DFT results

r²SCAN gives Si segregated at the Σ3 (112)[1-10] symmetric tilt grain boundary in fcc Ir (area per solute atom of 0.72 nm²) (remark: not checked against measurements) a free-surface segregation energy from a substitutional site in bulk Ir (negative if bound) (solute at its most stable site on either fracture surface) of -1.82 eV.